Simulation summary

- GaN, N vacancy adjacent to substitutional Al on the Ga site: r2SCAN lowest energy found at a separation of 3.23 Å relative to the nearest-neighbor pair (charge state +3) -0.24 eV, lowest energy found at a separation of 3.73 Å relative to the nearest-neighbor pair (charge state +3) -0.28 eV, lowest energy found at a separation of 3.74 Å relative to the nearest-neighbor pair (charge state +3) -0.21 eV, lowest energy found at a separation of 4.54 Å relative to the nearest-neighbor pair (charge state +3) -0.19 eV